{"compound": "amorphous SiO2 with 4.1 OH/nm²", "system": "band of the Si-O stretch of O bonded to Hf and Si (mixed with the symmetric Hf-O stretch of O bonded to Hf and Si; motion of the slab's own bonds; the highest in wavenumber of 3 such; one mode per cell) at the reacting site after the step O-H* + (O)2HfCl2* → (O)3HfCl* + HCl (earlier: HfCl4 binds at O-H and loses Cl as HCl, then the grafted group loses Cl as HCl to another O-H), supercell cross-section 1.5 nm²", "method": "rev-vdW-DF2", "remark": "one small patch, and a learned potential made the glass; the product may have lower forms", "mean length of the stretching bonds [Å]": 1.621}
{"compound": "Si(100)-(2×1):H,OH (one of each per dimer, OH at the same end of every dimer in a row)", "system": "band of the antisymmetric Si-O stretch of O bonded to two Si (one mode per cell) at the reacting site after the step O-H* + SiMe3(NMe2) → O-SiMe3* + HNMe2, supercell cross-section 1.2 nm²", "method": "r2SCAN+rVV10", "remark": "the product may have lower forms", "mean length of the stretching bonds [Å]": 1.649, "Cartesian force constant between the bond's two atoms (along the bond) [eV/Å²]": 23.1}